Simulation summary

1. rutile GeO2 (P42/mnm), Y on Ge's site, net spin 2 μB at charge +1 and 1 μB at charge 0: DD-r2SCAN (remark: such values missed their lab check) energy of the effective phonon mode at charge +1, 1D configuration coordinate for the +1/0 transition 35 meV, reorganization energy in charge state 0, from the optimized geometry of charge state +1 1.50 eV, Huang-Rhys parameter for charge state 0, from the relaxed geometry of charge state +1 33, energy of the effective phonon mode at charge 0, 1D configuration coordinate for the +1/0 transition 39 meV, 0 K emission peak width (FWHM) for capture of a CBM electron by the +1 charge state 0.63 eV
2. InAlP2 (#115), Al-site Mo: DD-RSH-CAM 300 K emission peak width (FWHM) for capture of a CBM electron by the +1 charge state 0.30 eV
3. Si (Fd-3m), interstitial Ar at the 30° Shockley partial, Burgers vector 1/6⟨112⟩, line along ⟨110⟩, glide plane (111), core structure: glide set, with its core atoms paired along the line, one defect per 15.4 Å of line: r²SCAN (remark: this method missed its lab check) E_b to the dislocation (q = 0, E_b > 0 attractive) 4.19 eV
4. wurtzite AlN (P63mc), Sc on Al's site next to Si on Al's site, charge -1, atom: Sc with 4 N at 2.05 to 2.16 Å and 1 Si at 2.59 Å, part of the defect: r²SCAN QTAIM atomic charge of Sc in the ground state 1.73 e
5. the reaction CH3CH2OH* → CH3CH2O* + H* on Ru(0001) precovered with 2.5 acac per nm², 1.59 nm² cell, acac: acetylacetonate: RPBE//rev-vdW-DF2 (remark: an adsorbed state may be short-lived; the barrier may be too high, as the path starts above the reactants' lowest state) E_TS − E(separately adsorbed products) 1.17 eV
6. α-quartz SiO2 (P3221), Tc on Si's site, net spin 3 μB at charge 0 and 4 μB at charge -1: r²SCAN (remark: such energies were too low in their lab check) E_em^vert (e⁻ capture, initial q = 0) 0.88 eV, vertical defect-to-conduction-band transition energy, initial charge -1 3.84 eV, E_em^vert (h⁺ capture, initial q = -1) 2.77 eV, vertical photoionization energy for hole emission from charge state 0 5.72 eV
7. amorphous In-Ga-Zn oxide (In:Ga:Zn = 1:1:2), O atom (bonded to 2 Ga and 1 Zn; 1.69 Å from the defect) at an O vacancy (charge 0; the missing O was bonded to 2 Ga and 1 Zn; nearest metals Zn at 1.5 Å, Ga at 1.8 Å, Ga at 2.1 Å, Zn at 3.1 Å and Zn at 3.3 Å): HSE06 on r2SCAN geometries (remark: such values missed their lab check; a learned potential made the glass; includes a lasting rearrangement of the glass) ¹⁷O NMR quadrupolar coupling parameter C_Q 5.04 MHz
8. polar orthorhombic (Pca21) Hf0.5Zr0.5O2 with Ba on 3.12% of the cation sites and W on 3.12% of the cation sites, stress-free, one quasi-random Hf15Zr15BaWO64 cell: HSE06 (remark: not checked against measurements) Hill-averaged bulk modulus 154 GPa, polycrystalline shear modulus in the Hill approximation 95 GPa
9. amorphous In-Ga-Zn-O (In:Ga:Zn = 2:1:1), Ga atom (bonded to 4 O; 3.75 Å from the defect) (the higher in shift of 2 such) at an O vacancy holding one H (charge -1; as H on metal; the missing O was bonded to 2 In and 1 Ga; nearest metals In at 2.0 Å, In at 2.1 Å, Ga at 2.1 Å, Zn at 2.7 Å and Zn at 3.2 Å): r²SCAN (remark: not checked against measurements; a learned potential made the glass; it may ionize in a larger cell; metals trap two of the electrons, and in HSE06 such forms are almost never as stable as charge +1; without the cell's charged background, about 0.2 eV higher per unit of positive charge; with the core hole its sign may differ) initial-state contribution to the Ga 1s binding energy shift from the average over Ga atoms in the defect-free film 0.38 eV, ΔE_B(Ga 1s, initial state) with respect to the same site in the defect-free cell 0.06 eV
10. SiH2I2* dissociation to SiHI2* and H* on C54-phase TiSi2(131) with mixed Si/Ti termination (indexed with a < b < c): harmonic transition-state theory on rev-vdW-DF2 (remark: this method missed its lab check on barriers; an adsorbate has partly split; it probably has a faster way to split) log10 k_fwd (s⁻¹) at 200 °C 10.3, log10 k_fwd (s⁻¹) at 300 °C 10.8, log10 k_fwd (s⁻¹) at 400 °C 11.2
11. Pt_4/NiAl(110) (clean surface), unreacted with the surface: r2SCAN+rVV10 (remark: this method missed its lab check; a larger cell may hold a lower, longer shape) heaped or upright form energy, taken relative to the flat-lying form 1.37 eV
12. the gas-phase dissociation ScCp2Br⁺ → ScCp2⁺ + Br: ωB97M-V//ωB97X-D3(BJ) (remark: not checked against measurements) dissociation energy at 0 K 1.37 eV
13. interstitial H near the interface of GeO2 on Ge(110), 4.8 Å into the amorphous GeO2 from interface 2, bonded to 1 O at charge +1, bonded to 1 O at charge -1: HSE06 (remark: one site in one model; shallow levels aren't counted; its depth differs with its charge) thermodynamically stable charge state across the entire band gap of Ge 1 e
14. amorphous In-Ga-Zn-O (In:Ga:Zn = 1:2:1), O atom (neighbours Ga at 1.91 Å (which has 3 O), In at 2.09 Å (6 O), In at 2.10 Å (6 O); 3.18 Å from the defect) at an O vacancy (charge 0; the missing O was bonded to 1 In and 2 Ga; nearest metals Ga at 1.5 Å, Ga at 1.8 Å, In at 2.9 Å, In at 2.9 Å and Zn at 3.2 Å), broadening of 1 eV, energy axis shifted so the ZnO peak matches experiment: r2SCAN with half a core hole (remark: not checked against measurements; a learned potential made the glass) σ_peak (O K-edge absorption, 1st of 2 peaks) 0.91 Mb, O K-edge XANES peak height (absolute cross section, 2nd of 2 peaks) 0.92 Mb
15. Cl_O defect in a-Ga-Zn-O (Ga/Zn = 1/5), on the site of a host O formerly bound to Zn (1.82 Å), Zn (2.05 Å), Zn (2.12 Å) and Zn (2.18 Å): HSE06 (relaxed in HSE06) (remark: a learned potential made the glass; not checked against measurements; one site in one model; includes a lasting rearrangement of the glass) ΔE_rxn of O vacancy filling (½Cl2 reference, charge 0 → +1, E_F = E_C, negative when favored) -2.74 eV, ΔE_rxn of O vacancy filling (½Cl2 reference, charge +2 → +1, E_F = E_C, negative when favored) -3.28 eV
16. m-phase HfO2(010) film between TiN(001) contacts, N atom (bonded to 5 Ti at 2.04 to 2.09 Å; 2.7 Å from the defect's centre; 2.2 Å into the electrode from the electrode's outer plane) at Si on Ti's site (0.5 Å outside the electrode's outer plane) in a stack: LAK ΔSCF on r2SCAN geometries (remark: atoms' shifts narrowly missed their lab check; one small model of the interface; the stack has a lower, rebuilt form) N 1s BE (vs. E_F, calibrated to one measured line) 396.50 eV, ΔBE of N 1s (reference: mean line inside the electrode, defect absent) -0.47 eV
17. α-Al2O3(1-102) following HBr adsorption on the bare surface to θ = 6.6 nm⁻², cell area 1.22 nm²: r2SCAN+rVV10 (remark: a rebuilt layer, which a real surface needn't reach) mean QTAIM (Bader) atomic charge of added Br bonded to 1 Al -0.77 e, mean Br-Al bond distance for added Br coordinated to 1 Al 2.378 angstrom
18. polar orthorhombic HfO2 (#29), Hf-site Si neighboring Hf-site Si, charge -1, spin 1/2, about C1 symmetry, nucleus: Hf with 7 O at 2.05 to 2.68 Å, 3.24 Å from the atom with the most spin: HSE06 (remark: this charge is never the stable one; the electron may be partly the host's own) N↑ − N↓ in the atom's Voronoi cell 0.005 electrons, d contribution to the site's PAW-sphere spin magnetisation 0.005 electrons
19. amorphous In-Ga-Zn-O (In:Ga:Zn = 10:1:1), O atom (bonded to 4 In; 3.28 Å from the defect) at an O vacancy with one H 2.5 Å away (charge -1; as H on metal; the missing O was bonded to 2 In and 1 Ga; the metals nearest to the vacant site are In at 1.4 Å, Ga at 1.6 Å, In at 2.2 Å, In at 3.2 Å and In at 3.5 Å): LAK on r2SCAN geometries (remark: such values missed their lab check; a learned potential made the glass; metals trap two of the electrons, and in HSE06 such forms are almost never as stable as charge +1) ¹⁷O NMR quadrupolar coupling parameter C_Q 0.75 MHz
20. intermediate species in the vapor-phase oxidative addition Ru(CO)3 + GeH4 → RuH(GeH3)(CO)3, singlet state, old and new bonds both present: ωB97M-V//ωB97X-D3(BJ) (ωB97X-V for some structures) (remark: not checked against measurements) enthalpy minus the summed enthalpies of the isolated reactants, all at 298 K -118.5 kJ/mol
21. bare Cu(110), ordered monolayer of the thiol C6H6S (R-SH → RS* + ½ H2, R = phenyl), 4.46 molecules per nm², 2 per cell: BEEF-vdW on rev-vdW-DF2 geometries (remark: not checked against measurements; without the metal adatoms that real thiolates bind; a thicker slab binds a little more weakly) average reaction energy per adsorbate (uncoated surface and gas as reference, negative = favourable) -1.28 eV
22. TiTaN2 (#141), Ta-site Re, ordered alloy: optB86b-vdW on r2SCAN geometries (remark: not checked against measurements) defect formation energy of dissolved Re, chemical potentials fixed by bulk Re and bulk Ta 3.43 eV
23. a-InGaZnO4 obtained at a quenching rate of 3 K ps⁻¹, Zn atom (bonded to 5 O; 3.58 Å from the defect) at an O vacancy holding one H (charge -1; as H on metal; the missing O was bonded to 2 In and 2 Zn; nearest metals In at 1.7 Å, Zn at 1.9 Å, In at 2.1 Å, Zn at 2.4 Å and Ga at 3.4 Å): LAK on r2SCAN geometries (remark: such values missed their lab check; a learned potential made the glass; it may ionize in a larger cell; metals trap two of the electrons, and in HSE06 such forms are almost never as stable as charge +1) C_Q (e²qQ/h) of ⁶⁷Zn -16.6 MHz
24. bare Rh(111) following hydrogen adsorption, 24.1 × 10¹⁴ cm⁻² H added, cell area 0.75 nm²: r2SCAN+rVV10 (remark: a rebuilt layer, which a real surface needn't reach; r2SCAN+rVV10's magnetism here may be an artefact) number of back bonds broken in the simulation cell 6
25. [Ca(C2H4O7P2)(H2O)5]2- in aqueous media, pentagonal bipyramidal, singlet, ligand bound by 2 phosphoryl O, protonated at alcohol O; ligand, in any protonation state: 1-hydroxyethane-1,1-diphosphonate: ωB97M-V/SMD//B3LYP-D4 with no outer waters E_HOMO -8.691 eV, lowest virtual orbital energy ε_L (possibly a diffuse state) 0.620 eV, continuum solvation free energy ΔG_solv -1023.3 kJ/mol, total dipole moment (COM origin) 28.70 D
26. Ni2Si (Pnma), Ag on Ni's site, the lowest of the inequivalent sites: r²SCAN (remark: not checked against measurements) defect formation energy of dissolved Ag, chemical potentials fixed by bulk Ag and bulk Ni 2.07 eV
27. gas-phase reaction Ga(CF3)Cl2 → GaCl2 + CF3: a collision-limit estimate on r2SCAN-D4//PBE0-D3(BJ) (remark: not checked against measurements) upper-bound log10 k(p→∞) at 200 °C, with k in s⁻¹ -9.1, upper-bound log10 k(p→∞) at 300 °C, with k in s⁻¹ -4.2, upper-bound log10 k(p→∞) at 400 °C, with k in s⁻¹ -0.8
28. iron cluster (n = 3) on a monolayer MoTe2 support: r2SCAN+rVV10 (remark: this method missed its lab check; reactions weren't searched for, so a lower one may exist) energy of the surface-bond-breaking configuration relative to the lowest-energy intact configuration -3.56 eV
29. scission of the Si–O bond of Si(CH2OH)(OH)2-OSiH3, a cluster model of a low-κ film or a silane monolayer, by HF together with H3O⁺ in water, 1 M pre-complexed etchant, +3 explicit H2O, associative route: PBE0-D3(BJ)/SMD//B3LYP-D4 (remark: this method missed its lab check; the change with temperature is unreliable) log10(k_Eyring/s⁻¹) per bond at 80 °C with 1 mol/L pre-associated etchant 4.2
30. excess Ag atom in non-crystalline La2O3, charge state 0, averaged over the lowest-energy site in each cell: DD-PBE0 on r2SCAN geometries (remark: not checked against measurements; a learned potential made the glass; the glass settled further in some cells) solution energy relative to a free silver atom -0.68 eV
31. ZnSe:I (F-43m, N_I = 6.9×10²⁰ cm⁻³, 3.12% of Se sites), periodic charge-neutral doping, pristine r2SCAN lattice constants, SOC not included: r²SCAN (remark: not checked against measurements) number of conduction-band electrons per donor 1
32. breaking of the Hf-O bond of HfF3-OSi(OH)3 by water in aqueous solution (a model cluster for hafnium silicate), hydrolysis in pure water, 3 additional explicit water molecules: ωB97M-V/SMD//B3LYP-D4 (remark: this method missed its lab check; the change with temperature is unreliable; the metal has fewer neighbors than in many solids, so may react far more easily than its film; the metal may hold too few waters; ωB97M-V's barriers on metals are below measured ones; forms with a further bridge, which can be much lower, were left out) effective activation Gibbs energy at 80 °C (maximum rise above the lowest preceding minimum, reactants included) 59.1 kJ/mol, log₁₀(k_TST/s⁻¹) per bond (pure H₂O, 80 °C) 4.1, effective activation Gibbs energy at 160 °C (maximum rise above the lowest preceding minimum, reactants included) 60.3 kJ/mol, log₁₀(k_TST/s⁻¹) per bond (pure H₂O, 160 °C) 5.7